Calculated properties

PBEsol on HSE06 geometries run on A-La2O3, (Sr(La)–N(O)) defect complex, charge +3, spin 1/2, on the O site with 4 La at a mean 2.39 Å, about C1 symmetry, nucleus: Sr with 7 O at 2.42 to 2.86 Å and 1 N at 2.66 Å, part of the defect, 2.66 Å from the atom with the most spin finished: spin density integrated over the atom's Voronoi cell = 0.003 electrons
PBEsol on HSE06 geometries run on ZrHfO4 (Pc, no. 7), (La(Zr)–C(O)) defect complex, polar orthorhombic phase, Hf and Zr in alternate (001) planes, charge 0, spin 1/2, on the O site with 1 Hf and 2 Zr at a mean 2.11 Å, about C1 symmetry, nucleus: Hf with 6 O at 1.99 to 2.28 Å and 1 C at 2.16 Å, 2.16 Å from the atom with the most spin finished: spin density integrated over the atom's Voronoi cell = -0.001 electrons
r2SCAN on HSE06 geometries run on diamond cubic Si (Fd-3m), S on Si's site next to interstitial N, charge 0, spin 1/2, about Cs symmetry, nucleus: Si with 1 S at 2.30 Å and 3 Si at 2.34 to 2.35 Å, 3.9 Å from the atom with the most spin (remark: the cell is far too small for this state) finished: spin density integrated over the atom's Voronoi cell = 0.072 electrons
r2SCAN on HSE06 geometries run on cubic diamond (C), (S(C)–Mg(C)) defect complex, charge -1, spin 1/2, about Cs symmetry, nucleus: C with 4 C at 1.53 to 1.55 Å, 2.52 Å from the atom with the most spin, mean of 2 alike (remark: this charge is never the stable one; probably depends on the cell's size) finished: spin density integrated over the atom's Voronoi cell = 0.017 electrons
PBEsol on HSE06 geometries run on monoclinic HfO2 (P21/c), Sr on Hf's site next to a vacancy of O, charge -1, spin 1/2, on the O site with 3 Hf at a mean 2.08 Å, about C1 symmetry, nucleus: Hf with 6 O at 1.98 to 2.24 Å, 3.56 Å from the atom with the most spin finished: spin density integrated over the atom's Voronoi cell = 0.216 electrons
DFT-HSE06 run on cubic Y2O3, (H(i)–Ge(Y)) defect complex, charge +1, spin 1/2, on the Y site with 6 O at a mean 2.28 Å, about C1 symmetry, nucleus: Y with 6 O at 2.22 to 2.33 Å, 3.71 Å from the atom with the most spin (remark: this charge is never the stable one) finished: spin density integrated over the atom's Voronoi cell = 0.007 electrons, s-orbital spin population in the atom's PAW sphere = 0.001 electrons, PAW-sphere p spin population of the atom = 0.004 electrons, integrated d spin density inside the atomic PAW sphere = 0.007 electrons, Nf↑ − Nf↓ in the atom's PAW sphere = 0.001 electrons
r2SCAN on HSE06 geometries run on corundum (Al2O3), Ag(Al), charge 0, spin 1, about C3 symmetry, nucleus: Al with 6 O at 1.82 to 1.99 Å, 3.25 Å from the atom with the most spin, mean of 3 alike finished: spin density integrated over the atom's Voronoi cell = 0.000 electrons
DD-PBE0 on HSE06 geometries run on 4H-SiC (P63mc, no. 186), (F(C)–As(Si)) defect complex, 4H polytype, charge +1, spin 1/2, on the hexagonal site of Si and the quasi-cubic site of C, about C1 symmetry, nucleus: Si with 4 C at 1.88 to 1.90 Å, 2.96 Å from the atom with the most spin finished: spin density integrated over the atom's Voronoi cell = 0.026 electrons
PBEsol on HSE06 geometries run on zircon-type HfSiO4, (Ti(Hf)–P(Si)) defect complex, charge -1, spin 1, about Cs symmetry, nucleus: Ti with 7 O at 2.13 to 2.46 Å, part of the defect and with the most spin finished: spin density integrated over the atom's Voronoi cell = 1.589 electrons
r2SCAN on HSE06 geometries run on diamond-cubic Ge (Fd-3m), N on Ge's site next to a vacancy of Ge, at the measured lattice, charge 0, spin 1/2, about Cs symmetry, nucleus: Ge with 4 Ge at 2.45 to 2.46 Å, 4.13 Å from the atom with the most spin (remark: probably depends on the cell's size; sensitive to the k-mesh) finished: spin density integrated over the atom's Voronoi cell = 0.035 electrons
DD-PBE0 on HSE06 geometries run on w-AlN, (Li(Al)–Be(Al)) defect complex, charge -1, spin 1, about C1 symmetry, nucleus: Al with 4 N at 1.85 to 1.92 Å, 3.09 Å from the atom with the most spin finished: spin density integrated over the atom's Voronoi cell = -0.001 electrons
DD-PBE0 on HSE06 geometries run on α-quartz SiO2 (P3221), S on O's site next to interstitial O, charge -1, spin 1/2, about C1 symmetry, nucleus: Si with 4 O at 1.59 to 1.64 Å, 2.89 Å from the atom with the most spin (remark: this charge is never the stable one) finished: spin density integrated over the atom's Voronoi cell = -0.005 electrons
DFT-HSE06 run on zinc blende GaAs (F-43m, no. 216), (S(As)–N(As)) defect complex, charge 0, spin 1/2, about Cs symmetry, nucleus: Ga with 1 N at 2.08 Å, 2 As at 2.55 Å and 1 S at 2.72 Å, with the most spin (remark: this charge is never the stable one; probably depends on the cell's size) finished: spin density integrated over the atom's Voronoi cell = 0.228 electrons, s-orbital spin population in the atom's PAW sphere = 0.154 electrons, PAW-sphere p spin population of the atom = 0.040 electrons, integrated d spin density inside the atomic PAW sphere = 0.008 electrons
PBEsol on HSE06 geometries run on zinc blende GaP (F-43m, no. 216), (S(P)–S(P)) defect complex, charge +1, spin 1/2, about C2v symmetry, nucleus: Ga with 2 P at 2.39 to 2.40 Å and 2 S at 2.53 Å, with the most spin (remark: this charge is never the stable one) finished: spin density integrated over the atom's Voronoi cell = 0.246 electrons
DFT-HSE06 run on rutile SnO2 (P42/mnm, no. 136), (Zn(Sn)–Sb(Sn)) defect complex, charge 0, spin 1/2, about Cs symmetry, nucleus: Sn with 6 O at 1.99 to 2.16 Å, 2.16 Å from the atom with the most spin finished: spin density integrated over the atom's Voronoi cell = -0.006 electrons, s-orbital spin population in the atom's PAW sphere = -0.003 electrons, PAW-sphere p spin population of the atom = -0.007 electrons, integrated d spin density inside the atomic PAW sphere = -0.002 electrons, Nf↑ − Nf↓ in the atom's PAW sphere = 0.001 electrons
PBEsol on HSE06 geometries run on monoclinic ZrO2 (P21/c, no. 14), (Ga(Zr)–F(O)) defect complex, charge +1, spin 1/2, on the O site with 3 Zr at a mean 2.09 Å, about C1 symmetry, nucleus: Ga with 5 O at 1.90 to 2.12 Å, part of the defect, 2.12 Å from the atom with the most spin (remark: a lower, rearranged state exists) finished: spin density integrated over the atom's Voronoi cell = -0.007 electrons
DD-PBE0 on HSE06 geometries run on ZrSiO4 (I41/amd), Y on Zr's site next to a vacancy of O, charge 0, spin 1/2, about Cs symmetry, nucleus: Y with 7 O at 2.17 to 2.37 Å, part of the defect, 3.7 Å from the atom with the most spin (remark: this charge is never the stable one) finished: spin density integrated over the atom's Voronoi cell = 0.062 electrons
DFT-HSE06 run on zinc blende InP, (Vac(In)–N(P)) defect complex, charge -2, spin 1/2, about Cs symmetry, nucleus: In with 4 P at 2.55 to 2.58 Å, 2.55 Å from the atom with the most spin finished: spin density integrated over the atom's Voronoi cell = 0.003 electrons, s-orbital spin population in the atom's PAW sphere = -0.004 electrons, PAW-sphere p spin population of the atom = -0.007 electrons, integrated d spin density inside the atomic PAW sphere = 0.009 electrons
r2SCAN on HSE06 geometries run on beta-Si3N4, Tc(Si), charge +1, spin 1, about Cs symmetry, nucleus: Si with 4 N at 1.71 to 1.75 Å, 3.13 Å from the atom with the most spin finished: spin density integrated over the atom's Voronoi cell = 0.009 electrons
r2SCAN on HSE06 geometries run on zinc blende SiGe, (Vac(Si)–Sn(Ge)) defect complex, an ordered alloy, charge 0, spin 1, about C3v symmetry, nucleus: Si with 4 Ge at 2.39 to 2.41 Å, 2.4 Å from the atom with the most spin, mean of 6 alike (remark: the ground state is unsure; probably depends on the cell's size) finished: spin density integrated over the atom's Voronoi cell = 0.037 electrons
r2SCAN on HSE06 geometries run on c-In2O3, (Si(In)–Mo(In)) defect complex, charge +2, spin 1, on the In site with 6 O at a mean 2.19 Å and the In site with 6 O at a mean 2.19 Å, about C1 symmetry, nucleus: Si with 4 O at 1.68 to 1.70 Å, part of the defect, 3.38 Å from the atom with the most spin finished: spin density integrated over the atom's Voronoi cell = 0.002 electrons
DD-PBE0 on HSE06 geometries run on anatase (TiO2), Co(Ti), charge +1, spin 1, about Cs symmetry, nucleus: Co with 6 O at 1.77 to 1.94 Å, part of the defect and with the most spin (remark: a lower, rearranged state exists) finished: spin density integrated over the atom's Voronoi cell = 0.931 electrons
PBEsol on HSE06 geometries run on ZnGaInO4 (P2/m, no. 10), (Li(Zn)–Hf(In)) defect complex, Ga and Zn ordered in rows, charge +1, spin 1/2, on the In site with 6 O at a mean 2.19 Å, about C1 symmetry, nucleus: Hf with 7 O at 2.05 to 2.36 Å, part of the defect, 4.34 Å from the atom with the most spin finished: spin density integrated over the atom's Voronoi cell = -0.001 electrons